First-principles data

rev-vdW-DF2 predicts that the band of the umbrella of CH3 bonded to Si (one mode per cell) at the reacting site before the step F* + SiMe3* → SiMe3F (earlier: SiMe3F dissociates at its bond to F) on Mo(110) with no preadsorbed species (1.1 nm² cell) (remark: such values missed their lab check in r2SCAN+rVV10) has a harmonic frequency of 1209 cm^-1.
ωB97M-V//ωB97X-D3(BJ) predicts that the gas-phase dissociation AsMe2(OtBu)⁻ → AsMe(OtBu) + CH3⁻ (remark: not checked against measurements; the ion is at best metastable) has a dissociation energy (T = 0 K) of 2.01 eV.
r²SCAN+rVV10 gives the reaction SiHCl3(g) → SiHCl2* + Cl* (dissociative adsorption; SiHCl2 goes to the Ge atom and Cl to the Sn atom) at the two atoms of one dimer (bare Ge and bare Sn) on Ge(001)-(2×1):H surface, apart from the reacting sites (2.56 nm² cell) (remark: not checked against measurements) a precursor-state adsorption energy before reaction (negative = bound) of -0.44 eV and an E(product) − E(separated reactants) of -1.50 eV.
r²SCAN+rVV10 gives Ni_4/F-TiN(111) (full F layer on the next N sites) (unreacted with the surface) (remark: this method missed its lab check; rests on an intact structure that is metastable against reacting with the surface; an idealized termination; the flat form isn't level) an E_upright/heaped − E_flat of -0.75 eV.
HSE06 on r²SCAN geometries gives an O atom (neighbours In at 2.11 Å (which has 5 O), In at 2.15 Å (6 O), In at 2.23 Å (4 O), In at 2.38 Å (6 O); 1.89 Å from the defect) at an O vacancy (charge 0; the missing O was bonded to 3 In; nearest metals In at 2.1 Å, In at 2.2 Å, In at 2.8 Å, In at 3.6 Å and In at 3.6 Å) in amorphous In-Ga-Zn oxide (In:Ga:Zn = 10:1:1) (remark: such values missed their lab check; a learned potential made the glass; it may ionize in a larger cell; includes a lasting rearrangement of the glass) an electric quadrupole coupling constant C_Q of the O-17 nucleus of 2.60 MHz and an EFG asymmetry parameter η of 0.79.
DD-PBE0 on HSE06 geometries predicts that cobalt at the tin position in rutile SnO2 (charge -1, spin 2, about D2h symmetry, nucleus: Sn with 6 O at 2.06 to 2.07 Å, 5.86 Å from the atom with the most spin, mean of 4 alike) has a N↑ − N↓ in the atom's Voronoi cell of 0.000 electrons.
DD-PBE0 on HSE06 geometries predicts that vanadium at the zirconium position in monoclinic ZrO2 (P21/c, no. 14) (charge 0, spin 1/2, about C1 symmetry, nucleus: Zr with 7 O at 2.07 to 2.28 Å, 3.31 Å from the atom with the most spin) has a N↑ − N↓ in the atom's Voronoi cell of 0.003 electrons.
r²SCAN+rVV10 gives one Kr atom in amorphous LaAlO3 (at one cell's bottleneck, in a ring of 5 Al and 5 O atoms, centred 1.62 Å from the nearest atom of the undisturbed glass, closest contact Kr to O 2.56 Å) (remark: a learned potential made the glass; bonds of the glass change; a lower path may be missing) a diffusion jump length λ of 4.6 Å, a largest net host-atom displacement for the hop across the barrier of 1.0 Å, an ETS − E(shallower site) for that single hop at coarser settings of 1.36 eV and an activation energy for that single hop out of the deeper well (coarser computational settings) of 2.68 eV.
PBEsol ΔSCF on r²SCAN+rVV10 geometries gives a surface Zn atom (bonded to 3 O, and to N of the adsorbate; 0.1 Å above the adsorbate-free surface's top heavy atom; one of 2 alike) beside the adsorbed product of the step SiH(NMe2)3 → SiH(NMe2)2* + NMe2* on clean (10-10) surface of wurtzite ZnO (coverage 0.75 per nm²) (remark: its lab check passed, but had no case like this; its calibration, in a metal, may not carry over; the product may have lower forms) a binding energy Eb of the zinc 2p3/2 level with respect to the vacuum level of the surface without adsorbates (calibrated to one measured line) of 1025.89 eV.
HSE06 predicts that interstitial beryllium complexed with boron at the gallium position in GaN (charge +1, spin 1/2, about Cs symmetry, nucleus: Ga with 4 N at 1.91 to 2.11 Å and 1 Be at 2.54 Å, 3.45 Å from the atom with the most spin, mean of 2 alike) (remark: this charge is never the stable one; the isotropic part lacks core polarization) has a smallest-magnitude principal value of the ⁶⁹Ga hyperfine tensor of 22.7 MHz, a middle principal value of A(⁶⁹Ga) by magnitude of 23.6 MHz and a principal value of A(⁶⁹Ga) with the greatest magnitude of 28.7 MHz.
r²SCAN on r²SCAN+rVV10 geometries predicts that the reaction Si-O + CH3OH → Si-OCH3 + H-O of one molecule with one Si-O bond in amorphous HfSiO4 (at one 1.6 Å bond picked for a low transition state, with the attacked Si bonded to 4 O, and the leaving O to 1 Si and 1 Hf at an angle of 151° to the bond) (remark: barely checked against measurements; a learned potential made the glass; other bonds change too; probably about 0.2 eV too low, to judge by coupled cluster on molecules; the search is unsure in glasses with a metal; includes the molecule's move from another atom, where it may react more easily; the attacked bond doesn't fully break) has a transition-state energy above the molecule's lowest state beside the bond of 1.42 eV.
LAK with a full core hole on r²SCAN geometries predicts that an O atom (neighbours In at 2.16 Å (which has 5 O), In at 2.21 Å (6 O), In at 2.22 Å (6 O), In at 2.31 Å (5 O)) in In-Ga-O in the amorphous phase (In:Ga at. ratio 2:1) (defect-free, quenched sample 3, 1 eV broadening, energy scale calibrated to ZnO's measured peak) (remark: such values missed their lab check; a learned potential made the glass) has a photon energy at which the O K-edge absorption cross section first reaches 0.25 Mb of 531.54 eV, an E_centroid (O K-edge XAS, 528–548 eV) of 538.07 eV, an E_peak (O K-edge XAS, peak 1 of 3) of 533.0 eV, a hν at the 2nd of 3 O K-edge absorption maxima of 538.0 eV and a position of the 3rd of 3 oxygen K-edge X-ray absorption peaks of 546.4 eV.